First-principles data

Crystal & System & Method & Remark & Result \\
\hline
OH/H-terminated GaAs(110), with one OH per surface Ga and one H per surface As & reaction O-H* + HfCl4 → O-HfCl3* + HCl (first ligand exchange), surface supercell of 1.35 nm² & transition-state theory on HSE06-D3(BJ)//r²SCAN+rVV10 & r2SCAN+rVV10 missed its lab check on barriers; the products lie above the transition state & log k (base 10, s⁻¹) referenced to the adsorbed state, T = 100 °C 6.4; log k (base 10, s⁻¹) referenced to the adsorbed state, T = 200 °C 7.8; log k (base 10, s⁻¹) referenced to the adsorbed state, T = 300 °C 8.7; log k (base 10, s⁻¹) referenced to the adsorbed state, T = 400 °C 9.3 \\
(2×1) phase of H-covered Si(001) & reaction SiHCl(g) + H* → SiH2Cl* (insertion in a surface bond) at a surface Ge atom next to Ge, surface supercell of 2.36 nm² & transition-state theory on r²SCAN+rVV10 & not checked against measurements; a lower path may exist & log k (base 10, s⁻¹) referenced to the adsorbed state, T = 400 °C 12.1 \\
monoclinic ZrO2(-111) ALD starting surface with 4.5 bridging hydroxyls (OH) per nm² & reaction O-H* + O-Hf(C5H5)(NMe2)2* → (O)2Hf(C5H5)(NMe2)* + HNMe2 (later ligand exchange; following O-H* + HfCp(NMe2)3 → O-Hf(C5H5)(NMe2)2* + HNMe2; the grafted Hf is bonded to two O of the surface), surface supercell of 1.33 nm² & transition-state theory on ωB97M-V//r²SCAN+rVV10 & r2SCAN+rVV10 missed its lab check on barriers & log10 k (k in s⁻¹) at 100 °C 6.9; log10 k (k in s⁻¹) at 200 °C 8.0; log10 k (k in s⁻¹) at 300 °C 8.8; log10 k (k in s⁻¹) at 400 °C 9.3 \\
W(110) with 0.9 F per nm² on its terrace & etch step *WF + *F → WF2(g) (the W is an adatom, and takes F from the terrace), 1.13 nm² cell & transition-state theory on RPBE//r²SCAN+rVV10 & not checked against measurements; the products lie above the transition state & log10 k for crossing the barrier at 25 °C (k in s⁻¹) 5.8; log10 k for crossing the barrier at 250 °C (k in s⁻¹) 8.8; log10 k for crossing the barrier at 600 °C (k in s⁻¹) 10.3 \\
otherwise H-terminated Si(001)-(2×1) with rebonded SB steps & reaction SiCl4(g) → SiCl3* + Cl* (dissociative adsorption) at the two atoms of the upper terrace's last dimer (bare Si and bare Si), surface supercell of 4.73 nm² & transition-state theory on HSE06-D3(BJ)//r²SCAN+rVV10 with a ωB97M-V cluster correction & r2SCAN+rVV10 missed its lab check on barriers; a barrierless path may exist & log k (base 10, s⁻¹) referenced to the adsorbed state, T = 800 °C 9.8; log k (base 10, s⁻¹) referenced to the adsorbed state, T = 1000 °C 10.2 \\
α-cristobalite SiO2(101) with 4.9 single silanols per nm² & reaction O-H* + MoOCl4 → O-MoOCl3* + HCl (first ligand exchange), 1.63 nm² cell & transition-state theory on rev-vdW-DF2//r²SCAN+rVV10 & r2SCAN+rVV10 missed its lab check on barriers; the products lie above the transition state & log k (base 10, s⁻¹) referenced to the adsorbed state, T = 300 °C 9.4; log k (base 10, s⁻¹) referenced to the adsorbed state, T = 400 °C 9.9 \\
β-Si3N4(0001) bearing 6.0 NH2 groups and 6.0 NH groups per nm² & reaction N-H* + N-Hf(NMe2)3* → (N)2Hf(NMe2)2* + HNMe2 (later ligand exchange; following N-H* + Hf(NMe2)4 → N-Hf(NMe2)3* + HNMe2; the grafted Hf is bonded to one NH and one NH2 of the surface), surface supercell of 1.50 nm² & transition-state theory on RPBE//r²SCAN+rVV10 & r2SCAN+rVV10 missed its lab check on barriers; the products lie above the transition state & log10 k (k in s⁻¹) at 100 °C 3.0; log10 k (k in s⁻¹) at 200 °C 5.1; log10 k (k in s⁻¹) at 300 °C 6.4; log10 k (k in s⁻¹) at 400 °C 7.3 \\
amorphous Al2O3 with a surface F coverage of 7.2 nm⁻² & etch step *AlF2 + *O + HF(g) + HF(g) → *AlF2-F + *O-H + HF(g) (HF splitting its H-F bond over AlF2 and O, with a second HF as the proton's relay), initial bond lengths of the site's one Al: Al–F 1.65 and 1.72 Å, Al–O 1.79 and 1.82 Å, 1.11 nm² surface cell & transition-state theory on RPBE//r²SCAN+rVV10 & not checked against measurements; a higher saddle may lie on the way; a lower path may exist; one patch of a glass that a learned potential made; one site of one small amorphous model; the barrier may be largely the molecule's release from another site; the products lie above the transition state; the surface is metastable, as it has a lower form & decadic logarithm of the barrier-crossing rate constant in s⁻¹ from the adsorbed state at 25 °C -6.7; decadic logarithm of the barrier-crossing rate constant in s⁻¹ from the adsorbed state at 250 °C 1.9; decadic logarithm of the barrier-crossing rate constant in s⁻¹ from the adsorbed state at 600 °C 6.5 \\
otherwise clean GaN(10-10), strained by −3.0% in its plane & reaction H* + H* → H2(g) (recombinative desorption) at two bonded surface atoms (Ga-H and N-H), 1.24 nm² cell & transition-state theory on ωB97M-V//r²SCAN+rVV10 & r2SCAN+rVV10 missed its lab check on barriers & log10 k (k in s⁻¹) at 700 °C -0.4; log10 k (k in s⁻¹) at 900 °C 2.0; log10 k (k in s⁻¹) at 1100 °C 3.7 \\
H-precovered 4H-SiC(000-1) surface with bilayer steps, bare only where the reaction needs open sites & reaction PH2* → PH* + H* (decomposition of an adsorbed fragment; the group's H moves to a surface Si atom that is two bonds from its site) at two neighbouring atoms of a step's edge (Si-PH2 and bare Si), surface supercell of 2.62 nm² & transition-state theory on rev-vdW-DF2//r²SCAN+rVV10 & r2SCAN+rVV10 missed its lab check on barriers & log10 k (k in s⁻¹) at 1100 °C 11.8; log10 k (k in s⁻¹) at 1350 °C 12.0; log10 k (k in s⁻¹) at 1600 °C 12.1 \\
bare Rh(111) surface & reaction NMe2* → MeN=CH2* + H* (ligand's decomposition on a metal; following HNMe2 → NMe2* + H), surface supercell of 0.99 nm² & transition-state theory on r²SCAN+rVV10 & r2SCAN+rVV10's magnetism here may be an artefact & log10 k (k in s⁻¹) at 100 °C 8.0; log10 k (k in s⁻¹) at 200 °C 9.1; log10 k (k in s⁻¹) at 300 °C 9.7; log10 k (k in s⁻¹) at 400 °C 10.2 \\
amorphous InGaZnO4 with 6.9 OH per nm² & reaction O-H* + SiHCl3 → O-SiHCl2* + HCl (first ligand exchange), 1.16 nm² cell & transition-state theory on r²SCAN+rVV10 & this method missed its lab check on barriers; a higher saddle may lie on the way; one patch of a glass that a learned potential made; other bonds change too & decadic logarithm of the unimolecular rate constant (s⁻¹) for reaction of the adsorbed complex at 100 °C 5.4; decadic logarithm of the unimolecular rate constant (s⁻¹) for reaction of the adsorbed complex at 200 °C 7.0; decadic logarithm of the unimolecular rate constant (s⁻¹) for reaction of the adsorbed complex at 300 °C 8.1; decadic logarithm of the unimolecular rate constant (s⁻¹) for reaction of the adsorbed complex at 400 °C 8.8 \\
hydroxylated bixbyite In2O3(111) surface with a bridging OH density of 3.4 nm⁻² & reaction O-H* + GaEt3 → O-GaEt2* + C2H6 (first ligand exchange), surface supercell of 1.78 nm² & transition-state theory on rev-vdW-DF2//r²SCAN+rVV10 & r2SCAN+rVV10 missed its lab check on barriers & log k (base 10, s⁻¹) referenced to the adsorbed state, T = 100 °C 2.8; log k (base 10, s⁻¹) referenced to the adsorbed state, T = 200 °C 4.8; log k (base 10, s⁻¹) referenced to the adsorbed state, T = 300 °C 6.2; log k (base 10, s⁻¹) referenced to the adsorbed state, T = 400 °C 7.1 \\
clean GaSb (110) facet & reaction Si (adatom) + Ga (top layer) → Si (top layer) + Ga (adatom) (an adatom's exchange into the top layer), surface supercell of 1.58 nm² & transition-state theory on rev-vdW-DF2//r²SCAN+rVV10 & not checked against measurements & log10 of the rate coefficient in s⁻¹ for the barrier crossing out of an intermediate at 400 °C 7.7; log10 of the rate coefficient in s⁻¹ for the barrier crossing out of an intermediate at 550 °C 8.6; log10 of the rate coefficient in s⁻¹ for the barrier crossing out of an intermediate at 700 °C 9.2 \\
hydroxylated monoclinic HfO2(-111), with 2.3 terminal OH and 2.3 bridging OH per nm² & reaction O-HfBr3* + H2O → O-HfBr2(OH)* + HBr (co-reactant's ligand exchange; following O-H* + HfBr4 → O-HfBr3* + HBr; the grafted Hf is bonded to two O and one OH of the surface), 1.31 nm² cell & transition-state theory on HSE06-D3(BJ)//r²SCAN+rVV10 & r2SCAN+rVV10 missed its lab check on barriers; a higher saddle may lie on the way; a lower path may exist; other bonds change too; the barrier may be largely the molecule's release from another site; the products lie above the transition state & log k (base 10, s⁻¹) referenced to the adsorbed state, T = 100 °C -9.0; log k (base 10, s⁻¹) referenced to the adsorbed state, T = 200 °C -4.3; log k (base 10, s⁻¹) referenced to the adsorbed state, T = 300 °C -1.2; log k (base 10, s⁻¹) referenced to the adsorbed state, T = 400 °C 1.0 \\
Ru(0001) with 4.0 O per nm² on its terrace & etch step *RuO + *O → RuO2(g) (the Ru is an adatom, and takes O from the terrace), 1.01 nm² cell & transition-state theory on RPBE//r²SCAN+rVV10 & not checked against measurements; the products lie above the transition state & log10 k for crossing the barrier at 25 °C (k in s⁻¹) 5.8; log10 k for crossing the barrier at 250 °C (k in s⁻¹) 8.9; log10 k for crossing the barrier at 600 °C (k in s⁻¹) 10.6 \\
RuAl(110) with 1.0 chlorine atoms per square nanometre on the terrace & etch step *Al + *Cl → AlCl(g) (the Al is an adatom, and takes Cl from the terrace), cell area 1.00 nm² & transition-state theory on RPBE//r²SCAN+rVV10 & not checked against measurements; its electronic state is in doubt; r2SCAN+rVV10's magnetism here may be an artefact; the products lie above the transition state & log10 k for crossing the barrier at 25 °C (k in s⁻¹) 8.4; log10 k for crossing the barrier at 250 °C (k in s⁻¹) 10.4; log10 k for crossing the barrier at 600 °C (k in s⁻¹) 11.5 \\
hydroxylated wurtzite ZnO(0001), with 5.6 bridging OH per nm² & reaction O-H* + MoO2Cl2 → O-MoO2Cl* + HCl (first ligand exchange), 1.08 nm² cell & transition-state theory on rev-vdW-DF2//r²SCAN+rVV10 & r2SCAN+rVV10 missed its lab check on barriers; a higher saddle may lie on the way; a more strongly bound state lies off this path; other bonds change too; the polar slab has an unscreened field; the products lie above the transition state & log k (base 10, s⁻¹) referenced to the adsorbed state, T = 100 °C -3.0; log k (base 10, s⁻¹) referenced to the adsorbed state, T = 200 °C 0.6; log k (base 10, s⁻¹) referenced to the adsorbed state, T = 300 °C 2.8; log k (base 10, s⁻¹) referenced to the adsorbed state, T = 400 °C 4.5 \\
Ge(001)-2×1, otherwise covered with H, at −3.0% in-plane strain & reaction Cl* + H* → HCl(g) (recombinative desorption) at neighbouring atoms of two dimers in one row (Ge-Cl and Ge-H), surface supercell of 2.41 nm² & transition-state theory on HSE06-D3(BJ)//r²SCAN+rVV10 with a ωB97M-V cluster correction & r2SCAN+rVV10 missed its lab check on barriers; a lower path may exist; the products lie above the transition state; the saddle may be that of another motion & log10 k (k in s⁻¹) at 300 °C -3.7; log10 k (k in s⁻¹) at 400 °C -1.0; log10 k (k in s⁻¹) at 500 °C 1.0 \\
otherwise H-covered Al0.25Ga0.75N(0001) & reaction Mg(C5H5)2(g) + NH2* → NH(MgC5H5)* + C5H6(g) (exchange with a surface group; the two bonds swap partners) at a surface Ga atom, H on three top atoms in four, a neighbouring Ga bears H, 1.04 nm² cell & transition-state theory on r²SCAN+rVV10 & not checked against measurements; a higher saddle may lie on the way; one random arrangement of the alloy; the saddle covers only a later part of the step; the surface rearranged as it relaxed & log10 kIS→TS (k in s⁻¹, IS = start of the path) at 700 °C 3.7; log10 kIS→TS (k in s⁻¹, IS = start of the path) at 900 °C 5.4; log10 kIS→TS (k in s⁻¹, IS = start of the path) at 1100 °C 6.6 \\
otherwise adsorbate-free Si(001) 2×1 surface with one Sb atom in the subsurface directly under the adsorption site & reaction Cl* + H* → HCl(g) (recombinative desorption) at neighbouring atoms of two dimers in one row (Si-Cl and Si-H), surface supercell of 2.36 nm² & transition-state theory on r²SCAN+rVV10 & this method missed its lab check on barriers; the products lie above the transition state; the saddle may be that of another motion & log10 k (k in s⁻¹) at 400 °C -5.5; log10 k (k in s⁻¹) at 600 °C -1.1; log10 k (k in s⁻¹) at 800 °C 1.7; log10 k (k in s⁻¹) at 1000 °C 3.6 \\
clean InP (110) facet & reaction Si (adatom) + In (top layer) → Si (top layer) + In (adatom) (an adatom's exchange into the top layer), surface supercell of 1.47 nm² & transition-state theory on HSE06-D3(BJ)//r²SCAN+rVV10 & not checked against measurements & log10 k (k in s⁻¹) at 400 °C 8.7; log10 k (k in s⁻¹) at 550 °C 9.4; log10 k (k in s⁻¹) at 700 °C 9.9 \\
La2O3 (0001) (hexagonal, hydroxylated, 10.0 OH/nm²) & reaction O-HfCl3* + H2O → O-HfCl2(OH)* + HCl (co-reactant's ligand exchange; following O-H* + HfCl4 → O-HfCl3* + HCl; the grafted Hf is bonded to one O and two OH of the surface), surface supercell of 1.20 nm² & transition-state theory on r²SCAN+rVV10 & this method missed its lab check on barriers; a higher saddle may lie on the way; a lower path may exist; the barrier may be largely the molecule's release from another site & log k (base 10, s⁻¹) referenced to the adsorbed state, T = 400 °C 0.0 \\
Pt(111) with 0.9 Cl/nm² on the terrace & etch step *PtCl2 + *Cl → PtCl3(g) (the Pt is an adatom, and takes Cl from the terrace), cell area 1.07 nm² & transition-state theory on r²SCAN+rVV10 & not checked against measurements; a higher saddle may lie on the way; its electronic state is in doubt; the products lie above the transition state & log10 k for crossing the barrier at 25 °C (k in s⁻¹) 1.9; log10 k for crossing the barrier at 250 °C (k in s⁻¹) 6.6; log10 k for crossing the barrier at 600 °C (k in s⁻¹) 9.1 \\